monoclinic ZrTiSi2 (C2/m)
functional: PET-MAD-S 1.6 (machine-learned potential)
lowest optical phonon at the zone centre (negative if imaginary): -117.8 cm⁻¹

tetragonal ZnReNb2 (P4/mmm)
functional: PET-OMat-S (machine-learned potential)
lowest optical phonon at the zone centre (negative if imaginary): 138.3 cm⁻¹

monoclinic CuRhTi (C2/c)
functional: GGA-PBEsol
lowest optical phonon at the zone centre (negative if imaginary): 67.12 cm⁻¹

tetragonal CuY2O2 (I4/mmm)
functional: LDA
lowest optical phonon at the zone centre (negative if imaginary): 76.07 cm⁻¹

monoclinic TaMg2N3 (C2/c)
functional: PET-MAD-S 1.6+D3(BJ) (machine-learned potential)
lowest optical phonon at the zone centre (negative if imaginary): 124.9 cm⁻¹
mean lattice thermal conductivity at 300 K: 25.08 W/(m K)
mean lattice thermal conductivity at 300 K with a single isotope of each element: 25.32 W/(m K)

orthorhombic Ni2Mo (Cmcm), in the MoRh2 lattice
functional: GGA-PBEsol
lowest optical phonon at the zone centre (negative if imaginary): 76.41 cm⁻¹

rhombohedral CuAgF6 (R-3), under biaxial strain of +2.4% in the (11-20) plane, other dimensions fixed
functional: GGA-PBEsol
lowest optical phonon at the zone centre (negative if imaginary): 66.89 cm⁻¹

D022 vanadium trialuminide (I4/mmm), shear strain of +6.75% between the [100] and [001] directions
functional: PET-OMat-S (machine-learned potential)
lowest optical phonon at the zone centre (negative if imaginary): 212.1 cm⁻¹

rhombohedral Zn3HgCdS5 (R3m)
functional: GGA-PBEsol
lowest optical phonon at the zone centre (negative if imaginary): 25.62 cm⁻¹

MgNbIrZn (F-43m)
functional: optPBE-vdW
lowest optical phonon at the zone centre (negative if imaginary): 110.4 cm⁻¹

LuSbI6 (C2)
functional: r2SCAN+D3(BJ)
lowest optical phonon at the zone centre (negative if imaginary): 36.43 cm⁻¹

hexagonal GeSiC2 (P-6m2)
functional: r2SCAN+D3(BJ)
lowest optical phonon at the zone centre (negative if imaginary): 38.92 cm⁻¹

HfTiMnAu (P4mm)
functional: GGA-PBEsol
lowest optical phonon at the zone centre (negative if imaginary): 77.75 cm⁻¹

SrCu2SiSe2Te2 (C2)
functional: r²SCAN
lowest optical phonon at the zone centre (negative if imaginary): 44.37 cm⁻¹

monoclinic Be3CdS2Te2 (Pm)
functional: r²SCAN
lowest optical phonon at the zone centre (negative if imaginary): 58.74 cm⁻¹

HfTi2Fe3Al6 (Imm2), on the lattice of HfTi2Ru3Al6
functional: r²SCAN
lowest optical phonon at the zone centre (negative if imaginary): 88.84 cm⁻¹

L12 Pd3Fe, 5 GPa
functional: GGA-PBEsol
lowest optical phonon at the zone centre (negative if imaginary): 143.7 cm⁻¹

monoclinic Al3Zn (C2/m)
functional: BEEF-vdW
lowest optical phonon at the zone centre (negative if imaginary): 89.47 cm⁻¹

tetragonal Ga2CuRh (I-4m2)
functional: r²SCAN
lowest optical phonon at the zone centre (negative if imaginary): 89.68 cm⁻¹

monoclinic Sr4GeTeI2 (P2/m), uniaxial [100] strain of -3%
functional: PET-OMAD-S (machine-learned potential)
lowest optical phonon at the zone centre (negative if imaginary): 40.84 cm⁻¹

rhombohedral In4PBiSb2 (R3m)
functional: r²SCAN
lowest optical phonon at the zone centre (negative if imaginary): 24.66 cm⁻¹

tetragonal AuNbTi2 (P4/mmm), in the Zr2NbAu lattice
functional: GGA-PBEsol
lowest optical phonon at the zone centre (negative if imaginary): 79.09 cm⁻¹

monoclinic AlGaS3 (Cc), uniaxial [001] strain of +1%
functional: GGA-PBEsol
lowest optical phonon at the zone centre (negative if imaginary): 73.32 cm⁻¹
mean electronic relative permittivity: 5.667
long-wavelength refractive index (mean over directions): 2.380

rhombohedral Al4PAs2Sb (R3m)
functional: PET-OMat-S (machine-learned potential)
lowest optical phonon at the zone centre (negative if imaginary): 47.24 cm⁻¹
mean lattice thermal conductivity at 300 K: 26.77 W/(m K)
lattice thermal conductivity across the c axis at 300 K: 32.59 W/(m K)
lattice thermal conductivity along the c axis at 300 K: 15.15 W/(m K)
mean lattice thermal conductivity at 300 K with a single isotope of each element: 27.02 W/(m K)

Hf2Se3Te (P3m1), -2.25% uniaxial strain along [1-100]
functional: rVV10
lowest optical phonon at the zone centre (negative if imaginary): 20.39 cm⁻¹

Ru4Al3Ge (P4/mmm), on the lattice of Fe4Al3Ge
functional: r²SCAN
lowest optical phonon at the zone centre (negative if imaginary): 118.6 cm⁻¹

orthorhombic NiW (Pmma)
functional: HSE
lowest optical phonon at the zone centre (negative if imaginary): 44.88 cm⁻¹

trigonal Ga2Pd2YLa (P-3m1)
functional: MACE-MPA-0 (machine-learned potential)
lowest optical phonon at the zone centre (negative if imaginary): 60.51 cm⁻¹

trigonal PbSrLi2P2 (P-3m1)
functional: SevenNet-l3i5 (machine-learned potential)
lowest optical phonon at the zone centre (negative if imaginary): 61.03 cm⁻¹

hexagonal PbSn2Si (P-6m2)
functional: HSE
lowest optical phonon at the zone centre (negative if imaginary): 22.32 cm⁻¹

monoclinic Ba2N2H (C2/c), (001) in-plane biaxial strain of +2%
functional: r²SCAN
lowest optical phonon at the zone centre (negative if imaginary): 56.71 cm⁻¹

MgRhAl (P-62m)
functional: GGA-PBEsol
lowest optical phonon at the zone centre (negative if imaginary): 110.8 cm⁻¹